First-principles data

We ran r2SCAN on β-phase Ga2O3 (C2/m) doped on Ga sites to Ti/(Ti + Ga) = 1.67 at.% (6.3×10²⁰ Ti atoms/cm³) (neutral dopant in a periodic supercell, site coordinated by 6 O, undoped r2SCAN lattice parameters, without SOC) (remark: not checked against measurements; dopant states pin the Fermi level, so the carrier count is an estimate) and found that its doping-induced valence band edge shift (aligned at the host cores) is -0.011 eV, its unfolded spectral weight of the valence band maximum is 100 %, its percentage contribution of titanium to the valence band maximum (VBM) is 0.0 %, its spin splitting at the top of the valence band (E_minority − E_majority) is 0.000 eV, its dopant-induced CB edge shift (host-core reference) is 0.047 eV and its Bloch character retained by the conduction band edge is 98 %. We ran r²SCAN+rVV10 on the reaction Si-O + H2S → Si-SH + H-O of one molecule with one Si-O bond in porous organosilicate glass (SiCOH) with two methyl groups to three Si (modelled as Si27C18O45H54) (at one 1.61 Å bond picked as typical, with the attacked Si bonded to 4 O, and the leaving O to 2 Si at an angle of 149° to the bond) (remark: this method missed its lab check on reaction energies; the glass is a bond-switching model) and found that its Gibbs free energy of reaction at 25 °C with each gas at 1 bar is 1.62 eV, its Gibbs free energy of reaction at 400 °C with each gas at 1 bar is 2.23 eV and its Gibbs free energy of reaction at 900 °C with each gas at 1 bar is 3.00 eV.